Computed values

Ni4H3 (I-42m); r2SCAN; crystal density: 7.69 g/cm³; energy above the convex hull of competing phases: 79 meV atom⁻¹; cohesive energy per atom: 3.59 eV atom⁻¹; DOS at EF: 0.53 per eV per atom
Li2MgSnTe4 (lithium magnesium tin telluride) (I-4, No. 82); r2SCAN+rVV10; E_f: -0.77 eV atom⁻¹